First-principles data

1. monoclinic hafnium oxide, C substitutional on O complexed with a Mg substitutional on Hf, charge-state-specific ground-state geometry: HSE (remark: the supercell may bias an open shell's anisotropy; not checked against measurements) hydrostatic strain-induced shift in formation energy for charge state q = +1 at ΔV/V = -1.5%, with EF at the valence band maximum -21 meV, change in defect formation energy at -2% biaxial strain in the (001) plane for charge state +1, with the Fermi level at the VBM -97 meV, change in defect formation energy at -1% strain under uniaxial stress along [100], charge state +1, Fermi level at the VBM 47 meV, change in defect formation energy at +1% strain under uniaxial stress along [100], charge state +1, Fermi level at the VBM -50 meV